Computed values

Crystal, Case, Theory, Remark, Result
amorphous In-Ga-Zn oxide (In:Ga:Zn = 4:2:3), "In atom (bonded to 5 O at 2.12 to 2.16 Å) (the lower in coupling of 2 such), defect-free, quenched sample 6", r2SCAN with semicore states, "such values missed their lab check, which had only other elements; a learned potential made the glass", quadrupole coupling C_Q of ¹¹⁵In -143 MHz
amorphous InGaZnO4, "In atom (bonded to 5 O at 2.08 to 2.31 Å), defect-free, quenched sample 7", r2SCAN with semicore states, "such values missed their lab check, which had only other elements; a learned potential made the glass", quadrupole coupling C_Q of ¹¹⁵In 197 MHz
a-InGaO (In:Ga = 3:1), "In atom (neighbours O at 2.07, 2.14, 2.23, 2.25 and 2.30 Å; H at 1.77 Å; nearest metal In at 3.00 Å; 1.77 Å from the defect) at interstitial H (charge -1; as H on metal; nearest metals In at 1.8 Å, In at 2.2 Å, In at 2.5 Å, In at 3.0 Å and In at 3.1 Å)", LAK on r2SCAN geometries, "such values missed their lab check, which had only other elements; a learned potential made the glass; usually not the lowest form at this charge", quadrupole coupling C_Q of ¹¹⁵In -332 MHz; field-gradient asymmetry η 0.50
amorphous indium gallium zinc oxide with an atomic ratio of In:Ga:Zn = 2:2:1, "In atom (bonded to 6 O; 2.63 Å from the defect) at interstitial H (charge +1; as a hydroxyl; nearest metals Ga at 2.3 Å, Ga at 2.3 Å, Zn at 2.4 Å, Zn at 2.5 Å and In at 2.6 Å)", HSE06 on r2SCAN geometries, "such values missed their lab check, which had only other elements; a learned potential made the glass; includes a lasting rearrangement of the glass", quadrupole coupling C_Q of ¹¹⁵In 358 MHz